Calculated properties

According to GGA-PBE, a (001) film of Ag (t ≈ 10 Å, outermost Ag atoms replaced with Ni) has a DOS near E$_F$ (about ±0.2 eV) of 1.670 states/eV per atom, a degree of spin polarisation around E$_F$ of -76.61 % and a maximum local spin moment of 0.532 μB. According to rev-vdW-DF2, Hf1 S2 Te2 Zr1 (space group Pm, no. 6) has a DOS near E$_F$ (about ±0.2 eV) of 0.215 states/eV per atom. According to r²SCAN, the dhcp Al(0001) surface (thickness t = 7.1 Å) has a DOS near E$_F$ (about ±0.2 eV) of 0.338 states/eV per atom. At the GGA-PBEsol level, N4 Nb3 Ta1 (space group Imm2, no. 44) shows a DOS near E$_F$ (about ±0.2 eV) of 0.197 states/eV per atom, a G$_H$ of 215.3 GPa and a VRH Young's modulus of 535.2 GPa. According to r²SCAN, IrCo2Ni (space group Pmmm) (remark: not the ground state) has a DOS near E$_F$ (about ±0.2 eV) of 1.011 states/eV per atom, an average Fermi velocity of 3.028 10⁵ m/s, a degree of spin polarisation around E$_F$ of -51.89 % and a maximum local spin moment of 2.064 μB. According to GGA-PBEsol, the Ge1 Sb1 Ti1(100) surface (space group P4/nmm, no. 129) (thickness t = 9.2 Å) has a DOS near E$_F$ (about ±0.2 eV) of 0.715 states/eV per atom. According to GGA-PBEsol, the (100) surface of WMoSi4 (space group C2/m) (4.1 Å film) has a DOS near E$_F$ (about ±0.2 eV) of 0.771 states/eV per atom. According to LDA (VWN), a (0001) film of Ru (t ≈ 11 Å, outermost Ru atoms replaced with Pt) has a DOS near E$_F$ (about ±0.2 eV) of 0.858 states/eV per atom. At the revPBE level, the Mo1 Nb1 W1(11-20) surface (space group P3m1, no. 156) (thickness t = 11.2 Å) shows a DOS near E$_F$ (about ±0.2 eV) of 0.704 states/eV per atom. At the AM05 level, the (100) surface of Pt2GeSi (space group Pmn21) (9.1 Å film) shows a DOS near E$_F$ (about ±0.2 eV) of 0.410 states/eV per atom. At the GGA-PBEsol level, the Ni1 Si1(010) surface (space group Pmmn, no. 59) (thickness t = 11.4 Å) shows a DOS near E$_F$ (about ±0.2 eV) of 0.357 states/eV per atom. At the GGA-PBE level, NbMoN2 (space group P-6m2) shows a DOS near E$_F$ (about ±0.2 eV) of 0.481 states/eV per atom, an average Fermi velocity of 3.728 10⁵ m/s, a G$_H$ of 140.0 GPa, a VRH Young's modulus of 367.4 GPa, a C11 of 562.1 GPa and a C12 of 220.1 GPa.